Relaxed structures from a DFT study of BF2 adsorbed on Ir(100)

They can include metastable forms and reference structures, such as a clean host or a free molecule. Learned potentials proposed many of the starting structures, and made any amorphous part.

A slab (BF2Ir80), relaxed in rev-vdW-DF2 with the first 48 atoms held:
83
Lattice="10.9144 0 0 0 10.9144 0 0 0 22.5" pbc="T T F"
Ir 0 0 6
Ir 2.729 0 6
Ir 5.457 0 6
Ir 8.186 0 6
Ir 0 2.729 6
Ir 2.729 2.729 6
Ir 5.457 2.729 6
Ir 8.186 2.729 6
Ir 0 5.457 6
Ir 2.729 5.457 6
Ir 5.457 5.457 6
Ir 8.186 5.457 6
Ir 0 8.186 6
Ir 2.729 8.186 6
Ir 5.457 8.186 6
Ir 8.186 8.186 6
Ir 1.364 1.364 7.929
Ir 4.093 1.364 7.929
Ir 6.822 1.364 7.929
Ir 9.55 1.364 7.929
Ir 1.364 4.093 7.929
Ir 4.093 4.093 7.929
Ir 6.822 4.093 7.929
Ir 9.55 4.093 7.929
Ir 1.364 6.822 7.929
Ir 4.093 6.822 7.929
Ir 6.822 6.822 7.929
Ir 9.55 6.822 7.929
Ir 1.364 9.55 7.929
Ir 4.093 9.55 7.929
Ir 6.822 9.55 7.929
Ir 9.55 9.55 7.929
Ir 0 0 9.859
Ir 2.729 0 9.859
Ir 5.457 0 9.859
Ir 8.186 0 9.859
Ir 0 2.729 9.859
Ir 2.729 2.729 9.859
Ir 5.457 2.729 9.859
Ir 8.186 2.729 9.859
Ir 0 5.457 9.859
Ir 2.729 5.457 9.859
Ir 5.457 5.457 9.859
Ir 8.186 5.457 9.859
Ir 0 8.186 9.859
Ir 2.729 8.186 9.859
Ir 5.457 8.186 9.859
Ir 8.186 8.186 9.859
Ir 1.364 1.365 11.817
Ir 4.095 1.362 11.823
Ir 6.82 1.362 11.823
Ir 9.55 1.365 11.817
Ir 1.364 4.092 11.817
Ir 4.095 4.095 11.823
Ir 6.82 4.095 11.823
Ir 9.55 4.092 11.817
Ir 1.367 6.822 11.819
Ir 4.091 6.819 11.826
Ir 6.824 6.819 11.826
Ir 9.548 6.822 11.819
Ir 1.367 9.55 11.819
Ir 9.548 9.55 11.819
Ir 4.091 9.553 11.826
Ir 6.824 9.553 11.826
Ir 0 -0.001 13.639
Ir 2.723 0.005 13.64
Ir 5.457 0.002 13.647
Ir 8.192 0.005 13.64
Ir 0 2.729 13.638
Ir 2.727 2.729 13.64
Ir 5.457 2.729 13.642
Ir 8.187 2.729 13.64
Ir 0 5.458 13.639
Ir 2.722 5.452 13.64
Ir 5.457 5.455 13.647
Ir 8.192 5.452 13.64
Ir 0 8.186 13.638
Ir 2.716 8.186 13.64
Ir 8.198 8.186 13.64
Ir 5.457 8.185 13.685
B 5.457 8.166 15.766
F 4.326 8.164 16.479
F 6.588 8.159 16.479

A slab (BF2Ir80), relaxed in rev-vdW-DF2 with the first 48 atoms held:
83
Lattice="10.9144 0 0 0 10.9144 0 0 0 22.5" pbc="T T F"
Ir 0 0 6
Ir 2.729 0 6
Ir 5.457 0 6
Ir 8.186 0 6
Ir 0 2.729 6
Ir 2.729 2.729 6
Ir 5.457 2.729 6
Ir 8.186 2.729 6
Ir 0 5.457 6
Ir 2.729 5.457 6
Ir 5.457 5.457 6
Ir 8.186 5.457 6
Ir 0 8.186 6
Ir 2.729 8.186 6
Ir 5.457 8.186 6
Ir 8.186 8.186 6
Ir 1.364 1.364 7.929
Ir 4.093 1.364 7.929
Ir 6.822 1.364 7.929
Ir 9.55 1.364 7.929
Ir 1.364 4.093 7.929
Ir 4.093 4.093 7.929
Ir 6.822 4.093 7.929
Ir 9.55 4.093 7.929
Ir 1.364 6.822 7.929
Ir 4.093 6.822 7.929
Ir 6.822 6.822 7.929
Ir 9.55 6.822 7.929
Ir 1.364 9.55 7.929
Ir 4.093 9.55 7.929
Ir 6.822 9.55 7.929
Ir 9.55 9.55 7.929
Ir 0 0 9.859
Ir 2.729 0 9.859
Ir 5.457 0 9.859
Ir 8.186 0 9.859
Ir 0 2.729 9.859
Ir 2.729 2.729 9.859
Ir 5.457 2.729 9.859
Ir 8.186 2.729 9.859
Ir 0 5.457 9.859
Ir 2.729 5.457 9.859
Ir 5.457 5.457 9.859
Ir 8.186 5.457 9.859
Ir 0 8.186 9.859
Ir 2.729 8.186 9.859
Ir 5.457 8.186 9.859
Ir 8.186 8.186 9.859
Ir 1.362 1.366 11.823
Ir 4.095 1.366 11.823
Ir 6.819 1.362 11.826
Ir 9.553 1.362 11.826
Ir 1.362 4.091 11.823
Ir 4.095 4.091 11.823
Ir 6.819 4.095 11.826
Ir 9.553 4.095 11.826
Ir 1.365 6.822 11.817
Ir 4.092 6.822 11.817
Ir 6.822 6.819 11.819
Ir 9.55 6.819 11.819
Ir 1.365 9.55 11.817
Ir 4.092 9.55 11.817
Ir 6.822 9.553 11.819
Ir 9.55 9.552 11.819
Ir 0.002 2.729 13.647
Ir 2.729 2.729 13.642
Ir 5.456 2.729 13.647
Ir 0.005 5.463 13.64
Ir 2.729 5.458 13.64
Ir 5.452 5.463 13.64
Ir 8.186 5.469 13.64
Ir 0 8.186 13.639
Ir 2.729 8.186 13.638
Ir 5.458 8.186 13.639
Ir 8.186 8.186 13.638
Ir 0.005 10.908 13.64
Ir 2.729 10.913 13.64
Ir 5.452 10.908 13.64
Ir 8.186 10.902 13.64
Ir 8.187 2.729 13.685
B 8.224 2.73 15.766
F 8.233 1.599 16.479
F 8.234 3.861 16.478

A slab (BF2Ir80), relaxed in rev-vdW-DF2 with the first 48 atoms held:
83
Lattice="10.9144 0 0 0 10.9144 0 0 0 22.5" pbc="T T F"
Ir 0 0 6
Ir 2.729 0 6
Ir 5.457 0 6
Ir 8.186 0 6
Ir 0 2.729 6
Ir 2.729 2.729 6
Ir 5.457 2.729 6
Ir 8.186 2.729 6
Ir 0 5.457 6
Ir 2.729 5.457 6
Ir 5.457 5.457 6
Ir 8.186 5.457 6
Ir 0 8.186 6
Ir 2.729 8.186 6
Ir 5.457 8.186 6
Ir 8.186 8.186 6
Ir 1.364 1.364 7.929
Ir 4.093 1.364 7.929
Ir 6.822 1.364 7.929
Ir 9.55 1.364 7.929
Ir 1.364 4.093 7.929
Ir 4.093 4.093 7.929
Ir 6.822 4.093 7.929
Ir 9.55 4.093 7.929
Ir 1.364 6.822 7.929
Ir 4.093 6.822 7.929
Ir 6.822 6.822 7.929
Ir 9.55 6.822 7.929
Ir 1.364 9.55 7.929
Ir 4.093 9.55 7.929
Ir 6.822 9.55 7.929
Ir 9.55 9.55 7.929
Ir 0 0 9.859
Ir 2.729 0 9.859
Ir 5.457 0 9.859
Ir 8.186 0 9.859
Ir 0 2.729 9.859
Ir 2.729 2.729 9.859
Ir 5.457 2.729 9.859
Ir 8.186 2.729 9.859
Ir 0 5.457 9.859
Ir 2.729 5.457 9.859
Ir 5.457 5.457 9.859
Ir 8.186 5.457 9.859
Ir 0 8.186 9.859
Ir 2.729 8.186 9.859
Ir 5.457 8.186 9.859
Ir 8.186 8.186 9.859
Ir 1.365 1.362 11.819
Ir 4.093 1.362 11.819
Ir 6.822 1.364 11.817
Ir 9.549 1.365 11.817
Ir 1.365 4.095 11.819
Ir 4.093 4.095 11.819
Ir 6.822 4.093 11.817
Ir 9.549 4.093 11.817
Ir 1.361 6.819 11.826
Ir 4.096 6.819 11.826
Ir 6.819 6.823 11.824
Ir 9.552 6.823 11.823
Ir 6.819 9.549 11.824
Ir 9.552 9.548 11.823
Ir 1.361 9.552 11.826
Ir 4.096 9.552 11.826
Ir 2.728 0.012 13.639
Ir 5.462 0.006 13.641
Ir 8.186 0.001 13.64
Ir 10.909 0.006 13.641
Ir 0 2.729 13.639
Ir 2.728 2.729 13.638
Ir 5.456 2.729 13.639
Ir 8.185 2.729 13.639
Ir 2.728 5.445 13.64
Ir 5.462 5.451 13.642
Ir 8.186 5.456 13.64
Ir 10.909 5.451 13.641
Ir 5.459 8.186 13.647
Ir 8.186 8.186 13.641
Ir 10.912 8.186 13.647
Ir 2.727 8.185 13.685
B 2.735 8.182 15.767
F 2.742 7.05 16.478
F 2.737 9.313 16.481

A slab (BF2Ir80), relaxed in rev-vdW-DF2 with the first 48 atoms held:
83
Lattice="10.9144 0 0 0 10.9144 0 0 0 22.5" pbc="T T F"
Ir 0 0 6
Ir 2.729 0 6
Ir 5.457 0 6
Ir 8.186 0 6
Ir 0 2.729 6
Ir 2.729 2.729 6
Ir 5.457 2.729 6
Ir 8.186 2.729 6
Ir 0 5.457 6
Ir 2.729 5.457 6
Ir 5.457 5.457 6
Ir 8.186 5.457 6
Ir 0 8.186 6
Ir 2.729 8.186 6
Ir 5.457 8.186 6
Ir 8.186 8.186 6
Ir 1.364 1.364 7.929
Ir 4.093 1.364 7.929
Ir 6.822 1.364 7.929
Ir 9.55 1.364 7.929
Ir 1.364 4.093 7.929
Ir 4.093 4.093 7.929
Ir 6.822 4.093 7.929
Ir 9.55 4.093 7.929
Ir 1.364 6.822 7.929
Ir 4.093 6.822 7.929
Ir 6.822 6.822 7.929
Ir 9.55 6.822 7.929
Ir 1.364 9.55 7.929
Ir 4.093 9.55 7.929
Ir 6.822 9.55 7.929
Ir 9.55 9.55 7.929
Ir 0 0 9.859
Ir 2.729 0 9.859
Ir 5.457 0 9.859
Ir 8.186 0 9.859
Ir 0 2.729 9.859
Ir 2.729 2.729 9.859
Ir 5.457 2.729 9.859
Ir 8.186 2.729 9.859
Ir 0 5.457 9.859
Ir 2.729 5.457 9.859
Ir 5.457 5.457 9.859
Ir 8.186 5.457 9.859
Ir 0 8.186 9.859
Ir 2.729 8.186 9.859
Ir 5.457 8.186 9.859
Ir 8.186 8.186 9.859
Ir 1.363 1.367 11.823
Ir 4.093 1.363 11.817
Ir 6.821 1.363 11.817
Ir 9.552 1.367 11.823
Ir 1.366 4.09 11.826
Ir 4.09 4.093 11.819
Ir 6.824 4.093 11.819
Ir 9.548 4.09 11.826
Ir 1.367 6.825 11.826
Ir 4.091 6.821 11.819
Ir 6.824 6.821 11.819
Ir 9.548 6.825 11.826
Ir 1.363 9.548 11.823
Ir 9.552 9.548 11.823
Ir 4.093 9.551 11.817
Ir 6.821 9.551 11.817
Ir 0 0 13.642
Ir 2.73 0 13.64
Ir 5.457 0 13.638
Ir 8.185 0 13.64
Ir 0 2.727 13.647
Ir 2.735 2.724 13.64
Ir 5.457 2.729 13.639
Ir 8.18 2.724 13.64
Ir 2.741 5.457 13.64
Ir 5.457 5.457 13.638
Ir 8.174 5.457 13.64
Ir 0 8.188 13.647
Ir 2.735 8.191 13.64
Ir 5.457 8.185 13.639
Ir 8.18 8.191 13.64
Ir 0 5.458 13.685
B -0.001 5.472 15.766
F 1.131 5.476 16.479
F 9.783 5.476 16.479
